Computed values

r2SCAN+rVV10//rev-vdW-DF2 run on an adlayer of CH3C on Si-terminated hexagonal MoSi2(10-11), 1.07 nm² cell (remark: not checked against measurements) finished: average formation energy per adsorbed species at 0.9 per square nanometre, relative to CH4 and H2 in the gas phase = 1.74 eV, average formation energy per adsorbed species at 2.8 per square nanometre, relative to CH4 and H2 in the gas phase = 1.84 eV, average formation energy per adsorbed species at 3.7 per square nanometre, relative to CH4 and H2 in the gas phase = 1.92 eV, average formation energy per adsorbed species at 5.6 per square nanometre, relative to CH4 and H2 in the gas phase = 1.96 eV, average formation energy per adsorbed species at 6.6 per square nanometre, relative to CH4 and H2 in the gas phase = 2.02 eV
ωB97X-D3(BJ) run on gaseous ZnCl(NSi2H6)⁺, doublet, cation of: chloro(disilylamido)zinc finished: r(Zn-Cl) = 2.049 Å, r(Zn-N) = 1.901 Å, θ(Cl–Zn–N) = 180 deg
rev-vdW-DF2 run on otherwise H-covered Ge(110), band of the wag of PH2 bonded to Ge (one mode per cell) at the reacting site after the step PH3(g) → PH2* + H* (at two bonded surface atoms (bare Ge and bare Ge)), 1.4 nm² cell (remark: the product may have lower forms) finished: harmonic frequency ω = 608 cm^-1
HSE06 run on a Si dangling bond (backed by two Si and one O) with P in place of the Si near the interface of HfO2 on Si(001), 0.5 Å into the Si from interface 1, the upper (001) face of Si against HfO2 (remark: one site in one model; this method missed its lab check) finished: (0/-2) charge transition level above the Si VBM = 1.03 eV
CCSD(T)//PBE0-D3(BJ) run on gas-phase reaction RuBr3 + NH3 → RuBr2(NH2) + HBr (remark: not checked against measurements; a ground state's spin is unsure; the program warned about an electronic state) finished: ΔH(298 K) of reaction = 36.3 kJ mol⁻¹
scalar-relativistic CCSD(T) run on free pair of neutral aluminum and hafnium atoms, lowest state found, impact parameter b = 0, vs. Ecm (remark: not checked against measurements; lacks spin-orbit coupling, which matters here) finished: distance of closest approach at 10 eV = 1.589 Å, distance of closest approach at 30 eV = 1.318 Å, distance of closest approach at 100 eV = 1.033 Å
rev-vdW-DF2//r2SCAN+rVV10 run on bare (110) face of tungsten, reaction HfCp(NMe2)3 → C11H22HfN3* + H* (by C-H scission; HfCp(NMe2)3 = (cyclopentadienyl)tris(dimethylamido)hafnium) at a full inhibitor layer of N,N-dimethylaniline (bound by PhNMe2 → C8H10N* + ½ H2; 2.0 per nm²), supercell area of 1.48 nm² (remark: not checked against measurements; a product has no bond to the surface, and might desorb) finished: reaction energy to the adsorbed products, relative to the separated reactants = 0.14 eV
r2SCAN+rVV10 run on Cu(111) with adsorbed BBr3 and no other surface species or termination layer, undissociated, 1.14 molecules/nm² (remark: at best metastable, as a reacted form is lower in r2SCAN+rVV10) finished: closest bonding distance of adsorbate Br to surface Cu = 2.55 Å, closest bonding distance of adsorbate B to surface Cu = 2.24 Å, largest change in d(B–Br) from the free to the adsorbed molecule = 0.181 Å
r2SCAN+rVV10 run on Mn_2 on clean AlN(10-10), lowest total energy among the structures sampled, no cluster-surface reaction (remark: this method missed its lab check; the program warned about an electronic state) finished: binding energy per atom relative to isolated adatoms (positive = bound) = 0.27 eV, detachment energy of one atom to an isolated adatom = 0.53 eV, Eb/n relative to isolated gas-phase atoms (positive = bound) = 2.53 eV
HSE06 on r2SCAN geometries run on non-crystalline InGaZnO4, O atom (bonded to 2 In and 2 Ga; 2.79 Å from the defect) at an O vacancy holding one H (charge -1; as H on metal; the missing O was bonded to 1 In, 1 Ga and 1 Zn; nearest metals Ga at 1.8 Å, Zn at 2.1 Å, In at 2.6 Å, Zn at 2.7 Å and Zn at 3.3 Å) (remark: such values missed their lab check; a learned potential made the glass; it may ionize in a larger cell; metals trap two of the electrons, and in HSE06 such forms are almost never as stable as charge +1; includes a lasting rearrangement of the glass) finished: electric quadrupole coupling constant C_Q of the O-17 nucleus = 1.92 MHz
r2SCAN-D4/SMD//B3LYP-D4 run on the aqueous cleavage of the Si-Ge bond of Si(GeH3)F2-GeH3 (a cluster model of SiGe) by HF, 3 further explicit waters, etchant at 1 mol/L, associative path (remark: this method missed its lab check) finished: reactant-complex free energy at 25 °C, referenced to the free reactants = 30.1 kJ mol⁻¹, Gibbs energy of activation for TS1 measured from the separated reactants (Si-F formation and H transfer, 25 °C) = 27.9 kJ mol⁻¹, relative Gibbs energy of intermediate 1 (adduct, 25 °C, separated reactants = 0) = 15.8 kJ mol⁻¹, ΔG of TS2 vs. separated reactants (Si–Ge cleavage, 25 °C) = 56.3 kJ mol⁻¹, Gibbs free energy change at 25 °C from the separated reactants to the second intermediate, with the bond broken and a new group bonded to the central atom = 51.2 kJ mol⁻¹, ΔG of the product complex vs. separated reactants (25 °C) = -76.6 kJ mol⁻¹
harmonic transition-state theory on r2SCAN+rVV10//rev-vdW-DF2 run on CH2CHCHO* → CH2CHCO* + H* on Rh(111) (remark: the same calculation in rev-vdW-DF2 missed its lab check on barriers; the slab's lower magnetic state isn't used) finished: log10 k_fwd (s⁻¹) at 200 °C = 11.3, log10 k_fwd (s⁻¹) at 300 °C = 11.7, log10 k_fwd (s⁻¹) at 400 °C = 11.9, log10 of the reverse rate coefficient in s⁻¹ per surface site at 300 °C, for unit coverages of the reacting species = 7.8, log10 of the reactive sticking coefficient at 300 °C = 0.0
r2SCAN+rVV10 run on polar Pca2₁ phase of Hf0.5Zr0.5O2 with 12.5 cat.% Al and 12.5 cat.% Nb, fully relaxed (zero stress), one Hf12Zr12Al4Nb4O64 SQS realization, single ferroelectric domain, Voigt axes 1 ∥ long lattice vector and 3 ∥ P counted from fluorite (remark: not checked against measurements; uncertain, as one strain is very soft; functionals disagree widely) finished: piezoelectric tensor component d33 = -4.2 pm/V
rev-vdW-DF2//r2SCAN+rVV10 run on SiMe3Cl adsorbed on bare α-Al2O3(0001), coverage 0.73 per nm², reacted: split into SiC3H9 (on O) and Cl (on Al), 1 Si-Cl bond opened (remark: not checked against measurements; other products may be lower) finished: reactive adsorption energy relative to the gas-phase molecule (negative = exothermic) = -1.86 eV
scalar-relativistic PBE0 run on free pair of neutral titanium and technetium atoms, lowest electronic state found, classical scattering, repulsive part of the potential, vs. center-of-mass energy (remark: not checked against measurements) finished: transport cross section at 100 eV = 3.55 Å², transport cross section at 300 eV = 2.34 Å², transport cross section at 1000 eV = 1.33 Å², transport cross section at 3000 eV = 0.675 Å²
HSE06 run on As2Se3 (C2/m), hydrogen at an interstitial site, atoms exchanged with reservoirs of the pure elements (remark: a lower state may be missing; not checked against measurements) finished: ΔHf (EF = E_VBM + Eg/2) = 0.41 eV, favoured charge state with the Fermi energy at the middle of the band gap = 1 e, E_form at the VBM (q = +1) = -0.10 eV, E_form at the VBM (q = -1) = 1.37 eV
RPBE-D3//r2SCAN+rVV10 run on SiH2Cl2 adsorbed on fluorinated β-Ga2O3(010), with 2.9 terminal F and 8.7 bridging F per nm², coverage 0.73 per nm², intact (remark: not checked against measurements; the surface is metastable, as it has a lower form; at best metastable, as a reacted form is lower in r2SCAN+rVV10) finished: electronic adsorption energy ΔE_ads, exothermic negative = -0.29 eV
LAK on r2SCAN geometries run on Ga-Zn-O in the amorphous phase (Ga:Zn at. ratio 1:2), Zn atom (neighbours O at 1.95, 1.98, 2.01 and 2.06 Å; H at 1.81 Å; nearest metal Ga at 2.89 Å; 1.81 Å from the defect) at interstitial H (charge 0; as H on metal; nearest metals Zn at 1.8 Å, Zn at 2.3 Å, Zn at 2.4 Å, Ga at 2.7 Å and Ga at 2.8 Å) (remark: a learned potential made the glass; the structure isn't a minimum in HSE06; the isotropic part lacks core polarization; this form is never the stable one in HSE06) finished: isotropic HFCC of ⁶⁷Zn = -29.3 MHz, zinc-67 principal hyperfine parameter A of smallest magnitude = -16.2 MHz, ⁶⁷Zn HFC tensor principal value of intermediate magnitude = -31.3 MHz, largest-magnitude principal value of the ⁶⁷Zn hyperfine tensor = -40.5 MHz
ωB97M-V//ωB97X-D3(BJ) run on Cl atom loss from gas-phase SiCl2I2⁻ to give SiClI2⁻ (remark: not checked against measurements) finished: energy change on dissociation at 0 K = 2.73 eV
r²SCAN run on a-InGaZnO (In:Ga:Zn = 1:1:4), Zn atom (bonded to 5 O at 1.97 to 2.20 Å), quenched, defect-free, sample ID 1 (remark: such values missed their lab check; a learned potential made the glass) finished: nuclear quadrupole coupling constant C_Q of ⁶⁷Zn = 6.0 MHz, η (EFG) = 0.16
r2SCAN+rVV10 run on initially bare MgO(100), after replacing 0.7 O per nm² by 2 Br each, cell area 1.41 nm² (remark: from a provisional projection) finished: average Mg-O back-bond ICOHP before surface modification (bonds that stay intact, surface Mg that receives 1 added Br) = -1.36 eV, ⟨ICOHP⟩ of intact Mg–O backbonds, after modification, surface Mg with 1 added Br = -1.37 eV
r2SCAN+rVV10 run on SiOCH, modeled as methylated amorphous SiO2 with 2.8 Si-CH3 and 1.4 OH per nm², reaction benzotriazole → C6H4N3* + H* (by N-H scission, opening one of the surface's Si-O bonds), supercell area of 1.45 nm² (remark: one patch of a glass that a learned potential made; the slab may have a lower form) finished: r(H–O) for the bond formed, product structure = 0.99 Å, r(N–Si) for the bond formed, product structure = 1.83 Å
HSE06-D3//r2SCAN+rVV10 run on ZnEt2 adsorbed on bare α-MoO3(010), undissociated, 0.77 molecules/nm² (remark: not checked against measurements; the program warned about an electronic state; the gap nearly closes, so it's sensitive to the cell and method; at best metastable, as a reacted form is lower in r2SCAN+rVV10) finished: electronic adsorption energy ΔE_ads, exothermic negative = -0.46 eV
HSE06 run on H_i point defect near the interface of a-SiO2 on a-InGaZnO4, amorphous InGaZnO4 layer, 3.5 Å away from interface 1, bonded to 1 oxygen when the charge is +1 and to 1 gallium when it is -1 (remark: one site in one model) finished: total spin magnetisation in charge state +1 = 0.00 Bohr magnetons, nearest-neighbor distance of the H atom, to O, charge state +1 = 1 Å, intrinsic atomic orbital (IAO) partial charge of H in charge state +1 = 0.38 e